Calculated properties

Within optB88-vdW//rev-vdW-DF2, the reaction Si3H8* + Cl* → SiH3SiH2SiH2* + HCl* on Si-terminated ZrSi2(021) (axes c < a < b) (remark: the same calculation in rev-vdW-DF2 missed its lab check; a pose with a barely broken bond is lower; a lower minimum lies just before the saddle; probably too high; only an estimate, as no saddle converged; further bonds break past the saddle) is found to have a transition-state energy relative to the separately adsorbed reactants of 1.04 eV. (CH3)2NNH2 adsorbed on N-terminated ε-TaN(10-11) was studied in optB88-vdW//rev-vdW-DF2 (remark: the same calculation in rev-vdW-DF2 missed its lab check), where its chemisorption or physisorption energy (negative if bound) equals -2.14 eV and its ΔE$_{f}$ (vs. CH$_{4}$(g), NH$_{3}$(g), H$_{2}$(g)) equals 1.24 eV. polar orthorhombic (Pca21) ZrO2 with Ga on 3.12% of the cation sites and F on 1.56% of the anion sites (stress-free, one quasi-random Zr31GaO63F cell, uniform polarization reversal with the polar and spacer layers swapping roles) was studied in r2SCAN+rVV10 (remark: this method missed its lab check; another path to the same state is lower; real films switch at far lower fields), where its intrinsic switching field from the maximum slope of the energy path, forward equals 15.5 MV/cm and its intrinsic coercive field from the maximum slope of the switching path, backward equals 13.4 MV/cm. Within PBEsol + non-self-consistent spin-orbit coupling on rescaled r2SCAN geometries, a freestanding 1.19-nm-thick (101)-oriented thin film of tungsten disilicide (I4/mmm) (slab of 12 atomic planes cleaved to leave Si 0.99 Å above the underlying W plane on each face, conduction along [010] at 300 K) (remark: not checked against measurements) is found to have a Sharvin conductance per unit width with E$_{F}$ shifted by -0.2 eV of 9.11 G₀/nm, a Sharvin conductance per unit width with E$_{F}$ shifted by -0.1 eV of 8.43 G₀/nm, a Sharvin conductance per unit width with E$_{F}$ shifted by +0.1 eV of 6.56 G₀/nm and a Sharvin conductance per unit width with E$_{F}$ shifted by +0.2 eV of 5.11 G₀/nm. Within ωB97X-D3(BJ), gaseous SeOF4⁻ (doublet, anion of: tetrafluorooxoselenium) is found to have an interatomic distance d(Se-O) of 1.587 Å, a selenium–fluorine distance (centre to ligand) of 1.840 Å, a narrowest F–Se–F angle of 88 °, a ∠(F–Se–F)_max of 159 ° and an angle between the Se–F and Se–O bonds of 101 °. An O atom (bonded to 1 In, 1 Ga and 2 Zn; 3.32 Å from the defect) at an O vacancy (charge 0; the missing O was bonded to 1 In and 3 Zn; nearest metals Zn at 1.7 Å, Zn at 1.9 Å, In at 2.0 Å, Zn at 2.5 Å and Ga at 3.5 Å) in InGaZnO$_{4}$ with an amorphous structure was studied in DFT-r2SCAN (remark: such values missed their lab check; a learned potential made the glass; it may ionize in a larger cell), where its C_Q(¹⁷O) equals -2.28 MHz and its electric field gradient asymmetry parameter equals 0.53. an unsupported 8-cation-layer (011) slab cleaved from ferroelectric o-Hf$_{0.5}$Zr$_{0.5}$O$_{2}$ (Pca21) (polar c axis, layer-by-layer Hf/Zr ordering, coverage of 4 H$_{2}$O on each face with 1 H⁺ relocated from the positive to the negative face, both per 37 Å²) was studied in r2SCAN on r2SCAN+rVV10 geometries (remark: not checked against measurements; some molecules are loosely bound and turn easily; sensitive to the arrangement of H), where its vacuum level on the side the polarization points toward minus that on the opposite side equals 1.26 eV. Within r2SCAN ΔSCF on r2SCAN+rVV10 geometries, an S atom (bonded to 2 H, and to Ni of the surface) of intact adsorbed H2S on NiAl(110) (clean surface) (coverage 1.08 × 10¹⁴ cm⁻²) (remark: its lab check passed, but had no case like this) is found to have a S 2p3/2 binding energy (referenced to the Fermi level, calibrated to one measured line) of 164.01 eV. Interstitial chlorine in tantalum trialuminide (I4/mmm) (Al3Ti-type structure) was studied in LAK + defect scattering theory (remark: not checked against measurements; only the initial slope, as a whole at.% may add far less; spin-orbit coupling would change it; another form has nearly the same energy), where its Δρ$_{0}$,avg/c in the dilute limit equals 36.4 μΩ cm per at.%. Within HSE06 on r2SCAN geometries, 0.781 at.% Sn-substituted Ge (Fd-3m, impurity density 3.4×10²⁰ cm⁻³) (periodically repeated neutral dopants, lattice constants fixed at the undoped r2SCAN values, no SOC, L-point conduction band edge) (remark: not checked against measurements) is found to have a number of free carriers per dopant atom in the host bands of 0.00. Within PBE0-D3(BJ), the gas-phase reaction Ta(NtBu)H3 → Ta(NtBu)H2 + H (remark: not checked against measurements) is found to have a bond-breaking enthalpy at 298 K of 324.0 kJ mol⁻¹ and a ΔS$_{rxn}$ at 298 K and 1 bar of 126 J/(mol K). Within rev-vdW-DF2, an ordered monolayer of the carboxylic acid C7H6O2 (R-COOH → RCOO* + ½ H2, R = phenyl) on bare TiN(100) (4.48 molecules per nm², 2 per cell) (remark: this kind of calculation missed its lab check; such tilts were far too large) is found to have a mean chain tilt from the substrate normal of 5.5 °. the gas-phase reaction WHF5 → WF5 + H was studied in CCSD(T)//PBE0-D3(BJ) (remark: not checked against measurements), where its bond-breaking enthalpy at 298 K equals 202.2 kJ mol⁻¹. Within RPBE//rev-vdW-DF2, SiHCH3 adsorbed on W(110) (remark: the same calculation in rev-vdW-DF2 missed its lab check; some starts fell apart, so it may be short-lived) is found to have a ΔE$_{f}$ (vs. CH$_{4}$(g), SiH$_{4}$(g), H$_{2}$(g)) of -1.31 eV. Within ωB97M-V/SMD//B3LYP-D4, the second TS in the In-O bond-breaking reaction of the In$_{2}$O$_{3}$ model cluster In(OH)F(H$_{2}$O)-OIn(OH)$_{2}$(H$_{2}$O) with HF$_{2}$⁻(aq) (3 further explicit waters, etchant at 1 mol/L, a path on which the metal first binds the new group; at this point: In-O breaks) is found to have an In-O WBO (bond to leaving group) of 0.08, a net atomic charge of the indium centre from intrinsic atomic orbitals of 1.63 e and an IAO atomic charge on the departing O atom of -0.93 e. a superlattice of alternating rutile TiO$_{2}$ and HfO$_{2}$ layers in the (100) orientation (repeat unit of 5 + 1 cation layers, cell fully relaxed in P2, parent rutile coordinate system) was studied in r2SCAN+rVV10 (remark: this method missed its lab check; the rutile cell can't hold a distortion that may lower it; functionals disagree on whether it's polar; the cell is polar, so this may be a frozen ferroelectric's response; undoped rutile TiO2 comes out much too soft), where its wavenumber of the soft transverse optical phonon polarised along a equals 147 cm-1, its soft-mode frequency along the b axis equals 136 cm-1, its soft-mode frequency along the c axis equals 60 cm-1, its soft-mode fraction of the ionic dielectric tensor component ε$_{ion}$,aa equals 0.35, its Δε$_{soft}$/ε$_{ion}$ along b equals 0.21 and its relative contribution of the soft mode to the lattice dielectric constant along c equals 0.27.